Computed values

splitting of surface-bound MoOCl<sub>4</sub> into adsorbed MoOCl<sub>3</sub> and one chlorine adatom on the silicon-terminated (112) face of tetragonal MoSi<sub>2</sub> precovered with 12.1 oxygen atoms per square nanometer, slab cell with a surface area of 1.24 nm² by harmonic transition-state theory on RPBE//rev-vdW-DF2 (remark: the layer has a lower arrangement that the search missed; the surface itself rearranges; may include a further rebuilding of the surface; any barrier to entering the layer is left out) -> base-10 logarithm of the reaction probability per incident gas molecule at 300 °C, if not blocked by the layer -0.5
the reaction Al(N(CH3)2)3* → Al(N(CH3)2)2* + N(CH3)2* on Al/Rh-terminated RhAl(110) precovered with 12.4 F per nm², 1.77 nm² cell by harmonic transition-state theory on optB88-vdW//rev-vdW-DF2 (remark: the same calculation in rev-vdW-DF2 missed its lab check on clean surfaces' barriers; the layer has a lower arrangement that the search missed; the surface itself rearranges; the layer rearranges into a lower form than its reference; may include a further rebuilding of the surface; may be too fast, as any rise to the separated fragments isn't counted) -> base-10 logarithm of the reaction probability per incident gas molecule at 300 °C, if not blocked by the layer 0.0
Al(CH<sub>3</sub>)<sub>3</sub>_ad → Al(CH<sub>3</sub>)<sub>2</sub>_ad + CH<sub>3</sub>_ad on Ru-precovered RuAl(100) (Al-term., 22.3 Ru_ad/nm²), slab cell with a surface area of 1.07 nm² by harmonic transition-state theory on rev-vdW-DF2 (remark: this method missed its lab check on clean surfaces' barriers; the program warned about an electronic state; the layer is metastable; no saddle was found on the path; may be too fast, as any rise to the separated fragments isn't counted) -> log10 of the reactive sticking coefficient at 300 °C 0.0
reaction Ru(cymene)(chd)* → Ru(cyclo[C(CH(CH3)2)CHCHC(CH2)CHCH])(chd)* + H* on Ru(0001) precovered with 0.6 cymene per nm², 1.59 nm² cell, chd: 1,3-cyclohexadiene, cymene: p-cymene by harmonic transition-state theory on RPBE//rev-vdW-DF2 (remark: any barrier to entering the layer is left out; may be too fast, as any rise to the separated fragments isn't counted) -> base-10 logarithm of the reaction probability per incident gas molecule at 300 °C, if not blocked by the layer -23.3
N<sub>2</sub>H<sub>4</sub>* → 2 NH<sub>2</sub>* on Cp-precovered Mo(110) (1.7 Cp/nm²), slab cell with a surface area of 1.75 nm² by harmonic transition-state theory on r²SCAN+rVV10//rev-vdW-DF2 (remark: the same calculation in rev-vdW-DF2 missed its lab check on clean surfaces' barriers; any barrier to entering the layer is left out) -> base-10 logarithm of the reaction probability per incident gas molecule at 300 °C, if not blocked by the layer 0.0
dissociation of H from adsorbed SiH<sub>3</sub>OC(CH<sub>3</sub>)(CHC(CH<sub>3</sub>)(O)), leaving SiH<sub>2</sub>OC(CH<sub>3</sub>)(CHC(CH<sub>3</sub>)(O))* with H* also adsorbed, at Ir(211) by harmonic transition-state theory on rev-vdW-DF2 (remark: this method missed its lab check on barriers; it probably has a faster way to split; the saddle is mainly another motion than the bond's breaking) -> log10 of the reactive sticking coefficient at 300 °C 0.0
the reaction Rh(cod)(Cp)* → Rh(cyclo[CCHCHCHCH])(cod)* + H* on Rh(111) precovered with 5.7 NH per nm², 1.57 nm² cell, cod: 1,5-cyclooctadiene by harmonic transition-state theory on rev-vdW-DF2 (remark: this method missed its lab check on clean surfaces' barriers; any barrier to entering the layer is left out; may be too fast, as any rise to the separated fragments isn't counted) -> base-10 logarithm of the reaction probability per incident gas molecule at 300 °C, if not blocked by the layer -2.7
reaction SiH3N(CH3)2* → SiH2N(CH3)2* + H* on Ni-terminated δ-Ni2Si(100) (axes b < a < c) precovered with 1.3 iPr-amd per nm², 1.57 nm² cell, iPr-amd: N,N'-diisopropylacetamidinate by harmonic transition-state theory on rev-vdW-DF2 (remark: this method missed its lab check on clean surfaces' barriers; the layer rearranges into a higher form than its reference, and a lower one may exist; may be too fast, as any rise to the separated fragments isn't counted) -> base-10 logarithm of the reaction probability per incident gas molecule at 300 °C, if not blocked by the layer 0.0
reaction Ni(CO)4* → Ni(CO)3* + CO* on Al/Ni-terminated NiAl(110) precovered with 5.3 CH3 per nm², slab cell with a surface area of 0.94 nm² by harmonic transition-state theory on r²SCAN+rVV10//rev-vdW-DF2 (remark: the same calculation in rev-vdW-DF2 missed its lab check on clean surfaces' barriers; counts from the reactant's rearranged layer; the top may be too high, as its layer is in a higher form than the reactant's; any barrier to entering the layer is left out; may be too fast, as any rise to the separated fragments isn't counted) -> base-10 logarithm of the reaction probability per incident gas molecule at 300 °C, if not blocked by the layer -1.2
the reaction Al(CH3)3* → Al(CH3)2* + CH3* on Al/Co-terminated CoAl(110) precovered with 14.3 Al per nm², 0.91 nm² cell by harmonic transition-state theory on RPBE//rev-vdW-DF2 (remark: no saddle, as the path falls straight to the products; may be too fast, as any rise to the separated fragments isn't counted; DFT didn't follow the whole path) -> log10 of the reactive sticking coefficient at 300 °C -0.3
reaction Cu(hfac)(vtms)* → Cu(hfac)* + vtms* on Al-terminated θ-CuAl2(001) precovered with 15.9 Al per nm², 1.83 nm² cell, hfac: hexafluoroacetylacetonate, vtms: vinyltrimethylsilane, SiC5H12 by harmonic transition-state theory on optB88-vdW//rev-vdW-DF2 (remark: the same calculation in rev-vdW-DF2 missed its lab check on clean surfaces' barriers; the surface itself rearranges; only an estimate, as no saddle converged; may be too fast, as any rise to the separated fragments isn't counted; further bonds break past the saddle) -> log10 of the reactive sticking coefficient at 300 °C 0.0
the reaction HBr* → Br* + H* on Si-terminated C54-TiSi2(111) precovered with 8.8 Br per nm², 1.36 nm² cell by harmonic transition-state theory on rev-vdW-DF2 (remark: this method missed its lab check on clean surfaces' barriers; the layer has a lower arrangement that the search missed; the surface itself rearranges; the layer rearranges into a higher form than its reference, and a lower one may exist; the search may have missed a lower arrangement of the layer; may include a further rebuilding of the surface; the layer is metastable) -> base-10 logarithm of the reaction probability per incident gas molecule at 300 °C, if not blocked by the layer -7.2